Calculated properties

* tetragonal HfGeO4 (hafnium germanate) in I41/a, tetragonal, La-on-Hf substitution (LaHf), 1 in 4: HSE06 hybrid DFT (remark: doubtful: it includes the strain energy of another functional's geometry) substitution energy E_sub 4.26 eV